Hf2TiCoV4Ge4 [Amm2, orthorhombic] by PET-OMat-S (machine-learned potential) (remark: doubtful: the cell and its end members may not have kept one structure) => mixing energy relative to HfTiV2Ge2 and HfCoV2Ge2 in the I4mm structure 20.53 meV/atom